Computed values

[HSE06 ΔSCF] SiO2/Si(001), O atom (bonded to 1 P at 1.61 Å and 1 Si at 1.61 Å with an angle of 173°; bonded to the added P; 3.8 Å into the amorphous SiO2 from the interface) at a Si dangling bond (backed by three O) with P in place of the Si (charge 0; 3.1 Å into the amorphous SiO2 from the interface) in a stack (remark: atoms' shifts narrowly missed their lab check; one small model of the interface): O 1s binding energy shift relative to the average inside the defect-free amorphous SiO2 = -0.15 eV